DFT results

| Compound | System | Functional | Remark | E_a relative to separately adsorbed reactants [eV] |
|---|---|---|---|---|
| the reaction RuHOF3* + H* → RuOF3* + H2* on Ru(0001) | - | rev-vdW-DF2 | this method missed its lab check; further bonds break past the saddle | 0.88 |
| Mo(321) surface step *Mo(acac)2 + *O → *Mo(CH₃C(O)CHC(CH₂)O)(acac) + *OH | acac: acetylacetonate | r2SCAN+rVV10//rev-vdW-DF2 | the same calculation in rev-vdW-DF2 missed its lab check | 1.04 |